HISS predicts that a neutral Rh vacancy (next to 8 Rh and 4 V) in VRh6Ga (P4/mmm) (32-atom cell) has a density of states N(E) averaged over approximately EF ± 0.4 eV of 0.462 states/eV per atom.
r²SCAN predicts that orthorhombic NiAl3 (nickel trialuminide) (Pmmm, #47) has a density of states N(E) averaged over approximately EF ± 0.4 eV of 0.358 states/eV per atom.
HSE12 predicts that a substitutional Sc impurity at the Ti site in tetragonal Mg2TiGa (P4/mmm, #123) (1 in 8) has a density of states N(E) averaged over approximately EF ± 0.4 eV of 0.378 states/eV per atom.
PBEsol gives Cu substituting for Ag (site 2 of 2) in CrAu12Ag3 (P4/mmm) (1 in 6) a density of states N(E) averaged over approximately EF ± 0.4 eV of 0.360 states/eV per atom, a spin polarization around the Fermi energy of 11.54 %, a total spin moment ms of the cell of 8.348 μ_B and a largest on-site spin moment of 3.697 μ_B.
HSE06 gives a neutral H interstitial in Ca2Ir4ZnGa3 (P-4m2) (40-atom cell) a density of states N(E) averaged over approximately EF ± 0.4 eV of 0.272 states/eV per atom.
PBEsol predicts that a neutral In vacancy (site 4 of 5) in In5AlN2As4 (P3m1) (36-atom cell) has a density of states N(E) averaged over approximately EF ± 0.4 eV of 0.231 states/eV per atom.
PBEsol gives a neutral In interstitial in La4InTe3 (I4/mmm) (32-atom cell) a density of states N(E) averaged over approximately EF ± 0.4 eV of 0.548 states/eV per atom.
HSE06 gives a substitutional Pd impurity at the Ni site (4-fold site) in orthorhombic Ca2Ni3GaSi4 (C222, #21) (1 in 9) a density of states N(E) averaged over approximately EF ± 0.4 eV of 0.291 states/eV per atom.
r²SCAN gives triclinic CoNiAl12 (P-1, #2) a density of states N(E) averaged over approximately EF ± 0.4 eV of 0.375 states/eV per atom and a mixing energy relative to NiAl6 and CoAl6 in the C2/m structure of -0.568 meV per atom.
vdW-DF-C09 gives a substitutional Si impurity at the In site in hexagonal Mg4In3 (P63/m, #176) (16.7% Si) a density of states N(E) averaged over approximately EF ± 0.4 eV of 0.419 states/eV per atom.
BLYP predicts that Hf substituting for Ta (next to 2 Nb, 2 Ta and 4 W) in Ta2NbW5 (P2/m) (25% Hf) has a density of states N(E) averaged over approximately EF ± 0.4 eV of 0.655 states/eV per atom.
AM05 gives monoclinic IrInO4 (P2/c, #13) a density of states N(E) averaged over approximately EF ± 0.4 eV of 0.719 states/eV per atom.
r²SCAN+rVV10 predicts that NbNiB2 (Pnma) has a density of states N(E) averaged over approximately EF ± 0.4 eV of 0.360 states/eV per atom.
OFR2 gives hexagonal Lu5Rh3 (P63/mcm, #193) a density of states N(E) averaged over approximately EF ± 0.4 eV of 0.677 states/eV per atom.
r²SCAN gives orthorhombic Ti3O4 (Fmmm, #69) a density of states N(E) averaged over approximately EF ± 0.4 eV of 0.369 states/eV per atom.
r²SCAN+rVV10 predicts that the neutral vanadium vacancy in tetragonal V2PdCu (P4/mmm, #123) (32-atom cell) has a density of states N(E) averaged over approximately EF ± 0.4 eV of 0.936 states/eV per atom.
v2-sregTM gives a substitutional W impurity at the Ta site in D022 tantalum trialuminide (1 in 9) a density of states N(E) averaged over approximately EF ± 0.4 eV of 0.203 states/eV per atom.
HSE06 gives a substitutional Cd impurity at the Au site (8-fold site) in tetragonal Zr4NbAu3 (P4/mmm, #123) (1 in 12) a density of states N(E) averaged over approximately EF ± 0.4 eV of 0.898 states/eV per atom.
r²SCAN gives a substitutional W impurity at the Bi site (9-fold site) in orthorhombic Ca5Bi3O (Fmmm, #69) (1 in 12) a density of states N(E) averaged over approximately EF ± 0.4 eV of 0.355 states/eV per atom.
PBEsol predicts that a substitutional Si impurity at the N site (6-fold site) in hexagonal ZnWN2 (P63mc, #186) (6.25% Si) has a density of states N(E) averaged over approximately EF ± 0.4 eV of 0.112 states/eV per atom.
r²SCAN+SOC gives a substitutional Au impurity at the Rh site (site 1 of 2) in orthorhombic NbRh (Pmma, #51) (1 in 12) a density of states N(E) averaged over approximately EF ± 0.4 eV of 0.821 states/eV per atom.
HISS gives Y2PtZn3 (Pmm2) a density of states N(E) averaged over approximately EF ± 0.4 eV of 0.490 states/eV per atom.
HSE06 predicts that orthorhombic Mg14GaSn (Amm2, #38) has a density of states N(E) averaged over approximately EF ± 0.4 eV of 0.330 states/eV per atom.
SCAN+rVV10 gives a neutral Ru-on-Ni antisite (next to 11 Ni and 1 Ru) in RuNi8 (I4/mmm) (27-atom cell) a density of states N(E) averaged over approximately EF ± 0.4 eV of 0.961 states/eV per atom, a spin polarization around the Fermi energy of -42.61 % and a largest on-site spin moment of 1.595 μ_B.
HSE06 gives a neutral B interstitial in Pd2In (C2/m) (36-atom cell) a density of states N(E) averaged over approximately EF ± 0.4 eV of 0.265 states/eV per atom.
BEEF-vdW gives the neutral Ba vacancy in trigonal BaLaPd2As2 (P-3m1, #164) (24-atom cell) a density of states N(E) averaged over approximately EF ± 0.4 eV of 0.644 states/eV per atom.
HSE06 gives the neutral Ag vacancy in monoclinic AgAu3Sn (C2/c, #15) (30-atom cell) a density of states N(E) averaged over approximately EF ± 0.4 eV of 0.252 states/eV per atom.
HSEsol predicts that CaCu4In8 (C2/m) has a density of states N(E) averaged over approximately EF ± 0.4 eV of 0.281 states/eV per atom.
HSE06 gives a neutral Ni antisite on the Cu site (next to 4 Ag, 4 Cu and 4 Sn) in orthorhombic Ag2Cu3NiSn2 (Pmm2, #25) (32-atom cell) a density of states N(E) averaged over approximately EF ± 0.4 eV of 0.284 states/eV per atom.
r²SCAN-L gives LaPd5Al2 (I4/mmm) a density of states N(E) averaged over approximately EF ± 0.4 eV of 0.299 states/eV per atom.
HSEsol gives a substitutional In impurity at the Mg site in tetragonal Mg2MoPd9 (P4/mmm, #123) (1 in 8) a density of states N(E) averaged over approximately EF ± 0.4 eV of 0.427 states/eV per atom.
optB88-vdW predicts that a substitutional Rh impurity at the Pt site (3-fold site) in rhombohedral Pt2S3 (platinum sesquisulfide) (R-3m, #166) (1 in 12) has a density of states N(E) averaged over approximately EF ± 0.4 eV of 0.251 states/eV per atom.